Computed values

1. HfNbAlC (space group P-3m1), +3% uniaxial strain along [0001]: r²SCAN lattice parameter a 3.164 Å, c-axis length 14.54 Å, mass density 8.178 g/cm3, mean nearest-neighbor separation 2.398 Å, shortest Hf–neighbor distance in the first coordination shell 2.235 Å, d$_{max}$ from Hf to its first coordination shell 2.235 Å
2. LaAlO3 (space group I4/mcm): GGA-PBE lattice parameter a 5.390 Å, c-axis length 7.674 Å, mass density 6.372 g/cm3, mean nearest-neighbor separation 2.043 Å; vs lab value: LaAlO3 (rhombohedral perovskite, R-3c): density = 6.51 g/cm³
3. Cu$_{2}$CoSnSe$_{4}$ (copper cobalt tin selenide) (space group Fmm2), P = 1.5 GPa: GGA-PBEsol lattice parameter a 7.865 Å, unit cell dimension b 7.925 Å, c-axis length 10.96 Å, mass density 6.032 g/cm3, mean nearest-neighbor separation 2.354 Å, shortest Sn–neighbor distance in the first coordination shell 2.618 Å; vs lab value: Cu2CoSnSe4 (tetragonal, I-42m) at ambient pressure: density = 5.6699 g/cm³ (calculated from X-ray cell)
4. SiO$_{2}$ (silicon dioxide) (space group Ama2), -1% biaxial strain parallel to (100): GGA-PBEsol lattice parameter a 8.366 Å, unit cell dimension b 8.771 Å, c-axis length 4.978 Å, mass density 2.185 g/cm3, mean nearest-neighbor separation 1.619 Å, shortest Si–neighbor distance in the first coordination shell 1.619 Å; vs lab value: unstrained SiO2 (phase not stated): density = 2.65 g/cm³ (crystalline)
5. Co$_{17}$YSm (space group R3m): GGA-PBE lattice parameter a 8.316 Å, c-axis length 12.10 Å
6. ZrSSe (space group C2/m), +1.5% strain applied along the [010] axis: PBE+D3(BJ) lattice parameter a 13.28 Å, unit cell dimension b 3.745 Å, c-axis length 6.357 Å, mass density 4.788 g/cm3, mean nearest-neighbor separation 2.593 Å, shortest Se–neighbor distance in the first coordination shell 2.674 Å
7. FeBiCl (space group Pmn21): GGA-PBEsol lattice parameter a 3.448 Å, unit cell dimension b 6.653 Å, c-axis length 5.595 Å, mass density 7.771 g/cm3, mean nearest-neighbor separation 2.473 Å
8. CdZn2S3 (space group P3m1), +1.2% biaxial strain in the (0001) plane: GGA-PBE lattice parameter a 3.999 Å, c-axis length 9.709 Å, mass density 4.190 g/cm3, mean nearest-neighbor separation 2.391 Å, shortest S–neighbor distance in the first coordination shell 2.348 Å, d$_{max}$ from S to its first coordination shell 2.557 Å